First-principles data

compound & symmetry & system & method & result \\
\hline
rhombohedral Li2PtOsO6 & R-3 & -3% biaxial (0001) strain at constant perpendicular cell length & DFT (PBE) & density of states within about 0.2 eV of the Fermi energy 0.405 states/eV per atom; mean in-plane stress (negative in compression) -11.26 GPa \\
CuZnH3 & Pm-3m & at 12 GPa & PET-OMat-S (machine-learned potential) & cell volume per atom 7.6 Å³ per atom \\
tetragonal Li3Ti8O16 & P-4m2 & under uniaxial strain of -1.5% in the [001] direction & DFT (PBEsol) & density of states within about 0.4 eV of the Fermi energy 0.286 states/eV per atom; strain-induced change in total energy 1.055 meV atom⁻¹; σ (uniaxial, tension positive) -1.988 GPa \\
monoclinic Si5Ge7 & Cm & at 3 GPa & DFT (PBEsol) & cell length a 14.48 Å; unit cell dimension b 3.884 Å; unit-cell parameter c 9.292 Å; density ρ 4.291 g/cc; ⟨d_NN⟩ 2.371 Å; shortest Si–neighbor distance in the first coordination shell 2.350 Å \\